Relaxed structures from a DFT study of interstitial H near the interface of Al2O3 on 4H-SiC(0001)

They can include metastable forms and reference structures, such as a clean host or a free molecule. Learned potentials proposed many of the starting structures, and made any amorphous part.

A periodic cell (Al100C150H9O162Si150, charge -1), relaxed in HSE06:
571
Lattice="10.6706 11.0892 0 -11.5242 11.0892 0 0.2194 0.2714 24.2736" pbc="T T T"
C -3.361 11.872 0.128
C 7.737 11.887 0.139
C -7.278 15.418 0.132
C -0.8 3.064 0.248
C -3.803 3.739 0.229
C -4.628 6.646 0.235
C 3.393 7.51 0.209
C 0.422 8.194 0.214
C -5.527 9.612 0.191
C 5.573 9.637 0.173
C -1.211 14.159 0.224
C -4.227 14.817 0.207
C 3.841 15.522 0.189
C -5.02 17.731 0.153
C -0.015 19.285 0.203
C 0.032 0.074 0.295
C -7.686 7.505 0.286
C -2.433 8.901 0.256
C -8.53 10.461 0.282
C 2.577 10.471 0.277
C -0.383 11.164 0.291
C -6.363 12.582 0.333
C 4.734 12.602 0.328
C -2.877 19.985 0.26
C 2.182 2.309 0.379
C 1.26 5.212 0.369
C -1.654 5.967 0.443
C 1.777 13.419 0.373
C 0.847 16.316 0.368
C -2.084 17.051 0.433
Si -2.512 2.512 0.814
Si -6.375 6.184 0.778
Si -4.217 8.391 0.799
Si 6.859 8.366 0.77
Si -5.052 11.338 0.811
Si 6.045 11.35 0.816
Si -2.935 13.601 0.79
Si -5.93 14.341 0.843
Si 0.434 1.82 0.899
Si -3.382 5.441 0.915
Si 1.69 6.989 0.863
Si -7.193 9.198 0.91
Si 3.92 9.184 0.885
Si -10.246 9.882 0.885
Si 0.864 9.884 0.886
Si -2.111 10.67 0.859
Si 8.978 10.663 0.86
Si 0.019 12.918 0.88
Si 5.164 14.353 0.857
Si -3.829 16.53 0.882
Si 1.254 18.096 0.867
Si 2.623 4.037 0.992
Si -1.197 7.689 0.992
Si -8.052 12.146 0.989
Si 3.05 12.151 0.989
Si 2.192 15.137 1.005
Si -1.637 18.774 0.986
Si -0.411 4.725 1.069
Si -0.837 15.819 1.053
H 4.733 6.223 1.863
C -2.514 2.514 2.742
C -6.375 6.218 2.714
C -4.202 8.43 2.72
C 6.882 8.424 2.713
C -5.066 11.375 2.732
C 6.029 11.378 2.734
C -2.936 13.601 2.727
C 0.474 1.791 2.791
C 2.606 4.019 2.849
C -3.379 5.463 2.8
C 1.745 6.952 2.777
C -1.227 7.698 2.849
C -7.22 9.197 2.784
C 3.882 9.185 2.771
C -10.199 9.915 2.779
C 0.907 9.913 2.78
C -2.085 10.658 2.759
C 9.007 10.657 2.76
C -8.066 12.139 2.835
C 3.034 12.139 2.833
C 0.054 12.882 2.778
C -5.933 14.355 2.759
C 5.162 14.351 2.761
C -3.813 16.549 2.788
C 1.308 18.049 2.776
C -1.66 18.785 2.845
C -0.394 4.73 2.899
C 4.73 6.222 2.948
C 2.178 15.107 2.851
C -0.819 15.82 2.886
Si -1.244 1.291 3.401
Si -2.115 4.226 3.443
Si -5.093 4.989 3.395
Si -2.948 7.196 3.412
Si -5.923 7.941 3.361
Si 5.183 7.964 3.419
Si -8.925 8.682 3.412
Si 2.18 8.678 3.412
Si -0.806 9.432 3.419
Si 7.303 10.147 3.376
Si -3.791 10.154 3.38
Si -6.765 10.903 3.416
Si 4.331 10.898 3.41
Si -9.781 11.636 3.422
Si 1.318 11.637 3.419
Si -1.666 12.384 3.392
Si -4.643 13.109 3.366
Si 6.451 13.108 3.375
Si -7.622 13.872 3.439
Si 3.473 13.87 3.438
Si -2.543 15.317 3.428
Si -5.497 16.059 3.443
Si 2.606 16.842 3.417
Si -3.384 18.281 3.405
Si -1.24 20.518 3.418
Si 0.9 3.5 3.465
Si 3.013 5.741 3.471
Si 0.051 6.47 3.463
Si 0.47 14.591 3.459
Si -0.382 17.559 3.459
C 0.904 3.501 5.342
C -2.1 4.238 5.327
C 3.023 5.73 5.35
C 0.05 6.466 5.341
C -2.947 7.204 5.303
C -5.928 7.942 5.272
C 5.172 7.957 5.314
C 2.184 8.677 5.31
C -0.805 9.432 5.307
C -3.794 10.155 5.281
C 7.302 10.154 5.281
C -6.778 10.9 5.303
C 4.317 10.898 5.301
C -9.773 11.637 5.31
C 1.325 11.637 5.308
C -1.661 12.384 5.294
C 9.433 12.383 5.301
C -4.65 13.111 5.278
C 6.446 13.112 5.281
C -7.63 13.862 5.325
C 3.467 13.861 5.32
C 0.478 14.591 5.335
C -2.525 15.328 5.318
C -5.502 16.069 5.328
C 5.585 16.08 5.292
C 2.609 16.826 5.309
C -0.378 17.554 5.336
C -3.378 18.292 5.304
C 1.753 19.769 5.305
C -1.234 20.521 5.307
Si 0.472 1.775 5.94
Si -0.384 4.736 5.948
Si -3.377 5.481 5.927
Si 4.744 6.224 5.942
Si -1.238 7.705 5.929
Si -4.226 8.436 5.918
Si 6.875 8.439 5.934
Si -7.206 9.173 5.921
Si 3.889 9.178 5.939
Si 0.904 9.911 5.932
Si -2.091 10.659 5.918
Si 9.004 10.657 5.92
Si -5.071 11.387 5.914
Si 6.025 11.385 5.914
Si -8.062 12.131 5.928
Si 3.035 12.131 5.925
Si 0.046 12.866 5.936
Si -2.952 13.605 5.926
Si 8.144 13.604 5.931
Si -5.917 14.347 5.936
Si 5.178 14.354 5.921
Si 2.186 15.096 5.937
Si -0.812 15.825 5.942
Si -3.798 16.568 5.938
Si 4.316 17.315 5.925
Si 1.329 18.048 5.944
Si -1.668 18.792 5.926
Si 0.474 21 5.931
Si 2.61 4 5.957
Si 1.752 6.96 5.962
C 0.479 1.775 7.823
C 2.613 3.999 7.838
C -0.381 4.736 7.83
C -3.365 5.488 7.806
C 4.746 6.224 7.829
C 1.755 6.952 7.842
C -1.235 7.708 7.806
C -4.229 8.437 7.806
C 6.872 8.438 7.818
C -7.21 9.175 7.816
C 3.884 9.178 7.83
C 0.908 9.905 7.817
C -2.093 10.66 7.803
C 9.003 10.659 7.805
C -5.081 11.384 7.8
C 6.016 11.384 7.8
C -8.062 12.132 7.811
C 3.036 12.133 7.809
C 0.052 12.865 7.819
C -2.955 13.607 7.815
C 8.142 13.607 7.818
C -5.915 14.354 7.819
C 5.183 14.359 7.808
C 2.188 15.092 7.822
C -0.808 15.824 7.824
C -3.787 16.576 7.816
C 4.319 17.314 7.813
C 1.331 18.039 7.826
C -1.662 18.796 7.804
C 0.48 20.993 7.814
Si -0.816 3.002 8.437
Si -1.66 5.989 8.444
Si -2.523 8.934 8.437
Si 8.577 8.933 8.442
Si -0.376 11.133 8.433
Si -3.386 11.878 8.438
Si 7.71 11.878 8.441
Si -6.35 12.627 8.429
Si 4.748 12.63 8.424
Si 1.764 13.366 8.446
Si -1.243 14.091 8.433
Si 3.899 15.587 8.438
Si -2.084 17.077 8.446
Si 0.045 19.267 8.448
Si -0.804 22.221 8.433
Si 1.328 5.224 8.469
Si -4.641 6.712 8.453
Si 3.462 7.452 8.465
Si 0.47 8.181 8.456
Si -5.504 9.663 8.457
Si 5.595 9.663 8.464
Si -8.489 10.413 8.45
Si 2.607 10.416 8.458
Si -9.334 13.363 8.454
Si -4.212 14.866 8.462
Si 6.884 14.869 8.455
Si -7.198 15.584 8.45
Si 0.901 16.314 8.458
Si -5.065 17.8 8.462
Si 3.036 18.54 8.453
C -0.828 2.989 10.315
C -1.642 6.007 10.313
C -4.634 6.708 10.336
C 0.48 8.168 10.346
C -2.527 8.941 10.314
C 8.573 8.942 10.317
C -0.37 11.119 10.314
C -3.408 11.872 10.332
C 7.688 11.875 10.336
C -6.349 12.641 10.298
C 4.749 12.645 10.294
C -1.255 14.076 10.31
C -7.195 15.579 10.342
C 3.901 15.581 10.33
C -2.066 17.094 10.313
C -5.06 17.795 10.343
C 3.027 18.536 10.348
C 0.056 19.254 10.338
C -0.798 22.207 10.313
C 1.327 5.207 10.372
C 3.454 7.447 10.358
C -5.514 9.656 10.361
C 5.584 9.657 10.366
C -8.489 10.426 10.353
C 2.608 10.43 10.361
C -9.327 13.37 10.362
C 1.771 13.373 10.355
C -4.201 14.888 10.376
C 6.896 14.894 10.367
C 0.901 16.296 10.362
Si 0.472 1.762 10.898
Si -0.413 4.729 10.94
Si 4.763 6.223 10.948
Si -2.1 10.659 10.904
Si 8.997 10.66 10.905
Si 0.046 12.854 10.896
Si -2.969 13.591 10.896
Si 8.126 13.598 10.896
Si -5.901 14.355 10.926
Si 5.198 14.36 10.914
Si 2.2 15.096 10.944
Si -0.838 15.815 10.935
Si 4.335 17.313 10.938
Si 0.479 20.972 10.944
Si 2.626 4.005 10.953
Si -3.313 5.551 11.032
Si 1.75 6.925 10.972
Si -1.242 7.728 10.959
Si -4.225 8.425 10.993
Si 6.875 8.425 10.996
Si -7.223 9.169 10.954
Si 3.875 9.17 10.96
Si 0.905 9.885 10.953
Si -5.122 11.384 10.976
Si 5.973 11.385 10.979
Si -8.035 12.155 10.959
Si 3.063 12.162 10.96
Si -3.737 16.637 11.033
Si 1.324 18.012 10.963
Si -1.666 18.816 10.956
H 0.494 1.714 12.372
H 4.735 6.197 12.438
H 0.07 12.809 12.37
H 4.306 17.286 12.428
O -0.531 4.667 12.52
O -2.016 10.739 12.536
O 9.079 10.745 12.536
O -0.947 15.744 12.515
O 2.787 4.02 12.632
O 1.833 6.883 12.631
O -1.349 7.906 12.611
O -4.185 8.295 12.59
O 6.915 8.294 12.592
O -7.345 9.261 12.605
O 3.752 9.264 12.61
O 0.887 9.686 12.595
O -5.345 11.435 12.605
O 5.742 11.432 12.605
O -7.887 12.246 12.633
O 3.211 12.26 12.635
O -3.079 13.518 12.555
O 8.008 13.546 12.556
O -5.909 14.277 12.597
O 5.194 14.293 12.584
O 2.36 15.114 12.623
O 1.41 17.967 12.624
O -1.768 18.993 12.606
O 0.464 20.773 12.585
O -3.104 5.727 12.657
O -3.522 16.812 12.654
Al -6.846 10.835 13.479
Al 4.239 10.838 13.477
Al 3.611 14.014 13.548
Al -3.404 18.522 13.549
Al -2.982 7.438 13.551
Al -7.502 13.992 13.565
Al -1.73 4.097 13.664
Al 2.02 8.494 13.677
Al -0.926 9.444 13.686
Al -1.957 12.134 13.749
Al 9.146 12.134 13.747
Al -4.61 13.45 13.747
Al -2.148 15.184 13.665
Al 1.592 19.586 13.665
Al -1.347 20.529 13.682
Al 6.486 13.47 13.752
Al 2.566 5.421 13.94
Al 2.127 16.514 13.93
O -0.762 2.616 14.125
O -1.187 13.701 14.137
O -0.621 11.121 14.412
O 10.49 11.124 14.399
O -3.349 3.786 14.584
O -2.391 8.912 14.613
O 2.727 10.143 14.602
O -8.372 10.151 14.591
O -3.564 12.117 14.599
O 7.536 12.133 14.589
O -6.385 13.027 14.634
O 4.726 13.07 14.631
O -3.77 14.862 14.564
O -2.815 20.001 14.599
O 3.943 4.39 14.734
O 2.881 7.085 14.72
O 3.514 15.496 14.718
O 2.453 18.178 14.718
O 0.487 8.8 14.778
O 0.064 19.874 14.763
O 1.271 4.552 14.944
Al 1.086 11.031 14.891
Al -9.997 11.059 14.873
O 1.597 12.747 14.892
O -9.489 12.774 14.863
Al 0.713 2.805 15.048
O 0.846 15.633 14.957
O -1.743 16.308 15.041
O -1.317 5.214 15.055
O -5.938 10.453 15.128
Al 0.285 13.879 15.065
O -3.453 6.828 15.234
O 5.138 10.519 15.15
O -3.876 17.908 15.217
Al -3.127 5.15 15.723
Al -3.57 16.226 15.707
Al -4.416 11.185 15.777
Al 6.693 11.21 15.776
Al 0.157 5.493 15.974
Al -0.282 16.577 15.976
Al -7.272 9.622 16.06
Al 3.83 9.624 16.082
Al -2.935 8.393 16.221
Al 4.319 12.458 16.23
Al -3.35 19.49 16.212
Al -6.78 12.482 16.256
Al -7.07 15.493 16.426
Al 4.016 15.482 16.407
Al 2.857 7.173 16.481
Al 2.413 18.256 16.477
O -0.129 2.398 16.622
O 0.977 6.902 16.602
Al 0.381 8.624 16.609
O -10.498 10.697 16.617
O 0.586 10.675 16.638
O -0.555 13.477 16.643
O 0.55 17.985 16.608
Al -0.036 19.723 16.588
O -5.279 15.448 16.725
O -6.571 8.01 16.822
O 4.54 8.027 16.799
O -8.787 8.89 16.838
O 2.311 8.886 16.849
O 5.801 15.474 16.754
O -3.727 10.018 16.891
O 7.4 10.054 16.871
O -5.119 12.474 16.89
O 5.976 12.492 16.886
O -7.619 11.125 17.015
O 3.469 11.128 17.043
O -7.473 13.873 17.143
O 3.615 13.862 17.109
O -1.785 19.605 17.119
O 3.243 5.536 17.245
O -1.384 8.467 17.158
O -2.204 5.085 17.318
O -2.636 16.147 17.293
O 2.826 16.625 17.254
Al 0.246 0.965 17.573
O 0.36 4.71 17.622
Al -0.184 12.036 17.584
O -0.079 15.797 17.631
Al -1.048 3.582 17.736
O -3.807 7.453 17.705
Al -4.667 14.041 17.702
Al 6.426 14.05 17.693
O -4.18 18.594 17.664
Al -1.485 14.659 17.751
Al 1.919 10.418 17.887
Al -9.169 10.452 17.855
O -2.983 13.708 18.086
O 8.11 13.737 18.076
Al -5.468 7.789 18.198
Al 5.651 7.76 18.2
Al -2.913 17.546 18.349
Al 1.89 5.175 18.415
Al -2.455 6.493 18.363
O -9.663 12.194 18.381
O 1.424 12.169 18.407
Al 1.454 16.258 18.406
O 9.664 11.247 18.536
O 0.599 9.069 18.64
O -1.43 11.217 18.554
Al -8.238 13.217 18.594
Al 2.852 13.201 18.554
O 0.159 20.165 18.628
Al -3.97 10.313 18.678
Al 7.143 10.328 18.655
O 5.567 9.513 18.839
O -5.551 9.486 18.886
Al -1.628 20.14 18.943
Al -1.19 9.086 18.993
O -0.451 2.618 19.201
O 2.367 3.559 19.217
O -0.879 13.696 19.229
O 1.95 14.641 19.186
O 5.451 6.429 19.33
O -8.388 9.987 19.34
O -5.36 14.542 19.349
O -1.285 7.253 19.427
O 2.748 9.944 19.354
Al -2.372 12.545 19.404
Al 8.729 12.565 19.385
O 5.743 14.566 19.358
O -1.712 18.323 19.377
O -5.738 6.47 19.514
O -4.139 11.894 19.544
O 6.95 11.925 19.532
O -6.913 12.274 19.473
O 4.181 12.307 19.453
O -2.916 9.297 19.609
O 8.209 9.336 19.598
Al 4.346 10.498 19.622
O 1.638 6.433 19.664
Al -6.785 10.471 19.679
O -3.364 16.557 19.739
O 1.274 17.52 19.674
O -2.967 5.526 19.77
Al 1.352 19.515 19.839
Al -4.622 5.129 19.948
Al 1.809 8.371 19.853
Al -5.07 16.244 19.908
Al 0.999 2.834 20.121
Al 0.593 13.924 20.115
Al 5.498 13.149 20.446
Al -5.613 13.157 20.456
O -7.729 8.122 20.622
O 3.36 8.067 20.707
Al -1.678 6.31 20.931
Al -2.108 17.37 20.894
O -0.924 9.706 20.957
O -10.023 12.442 21.04
O -1.327 20.787 20.994
Al -6.672 6.891 21.058
O 1.097 12.465 21.063
O 0.608 4.157 21.199
O -1.903 12.25 21.208
O 9.212 12.301 21.195
O 0.271 15.263 21.196
Al 1.44 5.785 21.406
Al -2.599 9.193 21.41
Al 8.488 9.194 21.399
O -6.601 10.32 21.445
O 4.496 10.447 21.405
Al 1.07 16.906 21.421
O 1.327 9.191 21.485
Al -0.364 11.344 21.497
Al 10.714 11.353 21.498
O 0.935 20.178 21.523
O -7.154 13.611 21.601
O 3.999 13.665 21.608
O 2.994 16.567 21.61
O -3.251 18.495 21.643
O 3.231 5.418 21.652
O -0.082 6.876 21.726
O -2.833 7.408 21.718
O -5.007 16.221 21.725
O -0.507 17.934 21.708
O -4.668 5.16 21.787
Al 4.226 7.025 21.799
O 5.791 8.129 21.784
O -4.332 13.422 21.793
O 6.781 13.456 21.791
O -5.381 7.88 21.863
Al 2.993 9.464 21.949
O -1.877 4.719 22.04
O -3.845 10.363 21.974
O 7.31 10.455 21.956
O -2.255 15.777 22.011
Al -8.08 9.317 22.051
Al -8.572 12.5 22.138
Al 2.573 12.561 22.131
Al -3.273 12.037 22.38
Al 7.869 12.093 22.389
Al -4.715 17.935 22.448
Al -3.46 3.978 22.535
Al -0.007 8.555 22.523
Al -5.359 9.599 22.498
Al 5.779 9.749 22.46
Al -3.862 15.068 22.499
Al -0.468 19.619 22.508
Al -4.223 6.793 22.58
Al -7.673 15.103 22.589
Al 3.516 15.169 22.626
Al -0.681 15.303 22.736
Al -0.298 4.192 22.758
O 3.351 8.171 23.092
O -1.75 9.142 23.133
O -8.353 10.942 23.056
O 2.758 11.004 23.054
O -2.203 20.208 23.136
O 2.536 2.771 23.191
O 1.132 5.262 23.246
O -7.57 8.053 23.15
O -11.165 11.443 23.155
O -0.056 11.405 23.152
O 2.187 13.92 23.195
O 0.792 16.36 23.228
H -6.17 12.865 23.513
H 4.932 12.872 23.508
H -1.377 6.283 23.629
H -1.824 17.371 23.618
Si 4.929 6.386 24.08
